Calculated properties

formula, symmetry, system, method, remark, result
cubic KReF6, Fm-3m, -, WC, "doubtful: the average over energy may be far from the value at the Fermi level itself, and can even change the other way", density of states within about 0.2 eV of the Fermi level 1.032 states/eV per atom
monoclinic TiMo2S6, Cm, (100) plane strained biaxially by +1%, r2SCAN+D3(BJ), -, "density of states within about 0.2 eV of the Fermi level 0.252 states/eV per atom; energy relative to the unstrained cell 1.283 meV/atom; mean in-plane stress, positive in tension 1.224 GPa"
Rh8Ge, I4/mmm, -1.5% biaxial strain in the (110) plane, PBEsol, -, "density of states within about 0.2 eV of the Fermi level 1.419 states/eV per atom; energy relative to the unstrained cell 5.446 meV/atom; mean in-plane stress, positive in tension -4.703 GPa"
Zn2GaSn, Pmma, -, PBEsol, doubtful, density of states within about 0.2 eV of the Fermi level 0.351 states/eV per atom
rhombohedral PtNi2Ge4, R-3m, -, r2SCAN, -, density of states within about 0.2 eV of the Fermi level 0.320 states/eV per atom
InBi2, P6/mmm, "+1.6% uniaxial strain along [1-100], other dimensions held", LDA, -, density of states within about 0.2 eV of the Fermi level 0.526 states/eV per atom
trigonal Hf3Ta2AlC2, P3m1, -, TASK, -, density of states within about 0.2 eV of the Fermi level 0.523 states/eV per atom
hexagonal Sc3NiGa2Al3, P-62m, -, PBEsol, -, density of states within about 0.2 eV of the Fermi level 0.307 states/eV per atom
monoclinic MoVS3Se, Pm, constrained to the HfVS3Se lattice, rVV10, -, density of states within about 0.2 eV of the Fermi level 0.701 states/eV per atom
hexagonal Hf3Zr3PtSb2, P-62m, "under biaxial strain of +1% in the (11-20) plane, other dimensions fixed", r2SCAN, -, "density of states within about 0.2 eV of the Fermi level 0.582 states/eV per atom; energy relative to the unstrained cell 3.889 meV/atom; mean in-plane stress, positive in tension 2.833 GPa"
rhombohedral Mg4Ag3Ge, R-3m, -, SCAN, -, density of states within about 0.2 eV of the Fermi level 0.274 states/eV per atom
tetragonal CdCu, P4/mmm, -, r2SCAN, -, density of states within about 0.2 eV of the Fermi level 0.244 states/eV per atom; mean Fermi velocity 14.33 10⁵ m/s
tetragonal Ti5Ni3, P4/mmm, -, rev-vdW-DF2, -, density of states within about 0.2 eV of the Fermi level 1.124 states/eV per atom
InGa3N2As2, Cm, at 3 GPa, vdW-DF-cx, -, density of states within about 0.2 eV of the Fermi level 0.076 states/eV per atom
tetragonal MnPt6In, P4/mmm, strained +3.6% in shear between [110] and [001], WC, -, density of states within about 0.2 eV of the Fermi level 0.789 states/eV per atom; spin polarisation near the Fermi level 14.16 %; largest spin moment on one atom 3.598 μB
cubic Ag4SnBi, F-43m, -, WC, -, density of states within about 0.2 eV of the Fermi level 0.364 states/eV per atom